DFT results

Ag3Cu (110) (P4/mmm), 4.0 Å film
functional: DFT-r2SCAN
avg. NN distance r_NN: 2.641 Å
film thickness (nucleus to nucleus): 2.095 Å
smallest interatomic separation: 2.558 Å

ZnSb2 (P43212), substitutional Cd impurity at the Zn site, 1 in 8
functional: PBEsol+D3(BJ)
calculated largest gap near E_F: 0.567 eV
calculated electronic gap between occupied and empty levels: 0.567 eV

Cd2SiGeO6 (R3)
functional: DFT-HSE06
mean atomic volume: 11 A^3/atom

Hf2TaMoNb2 (Imma)
functional: DFT-PBEsol
mean atomic volume: 18 A^3/atom